Computed values

Task: estimate the DFT-HSE06 result for Sn₂TiSr₂BaO₉ (P3m1, #156) (remark: doubtful: the cell and its end members may not have kept one structure).
Answer: energy of mixing ΔE_mix (reference states: Ba₃TiSn₂O₉ and Sr₃TiSn₂O₉, both in space group P3̄m1) 2.353 meV/atom